DFT results

HSE run on Sc₂Te₂O₆ClF (Pm, monoclinic) finished: computed smallest valence-to-conduction band gap at the same k-point = 4.802 eV
Stillinger-Weber (force field) run on ordered Cd₀.₂₅Hg₀.₃₇₅Zn₀.₃₇₅S (P3m1, trigonal) finished: lowest optical phonon frequency at Γ (imaginary shown as negative) = 25.73 cm-1
HSE run on Hf₃Zn₂Sn (P4/mmm, tetragonal) finished: E_f = -0.1 eV per atom
HSE03 run on MnRhBi (F-43m) finished: volume per atom = 21 Å^3/atom